| compound | system | functional | remark | ⁶⁷Zn NQCC (C_Q) [MHz] | electric-field-gradient (EFG) asymmetry η |
|---|---|---|---|---|---|
| InGaZnO₄ in the amorphous phase | Zn atom (bonded to 3 O and 1 H; to 4 O without the defect; 1.65 Å from the defect) at an O vacancy holding one H (charge -1; as H on metal; the missing O was bonded to 3 In and 1 Zn; nearest metals Zn at 1.6 Å, In at 2.0 Å, In at 2.3 Å, In at 2.5 Å and Ga at 3.6 Å) | DFT (r2SCAN) | such values missed their lab check; a learned potential made the glass; metals trap two of the electrons, and in HSE06 such forms are almost never as stable as charge +1 | 11.1 | 0.78 |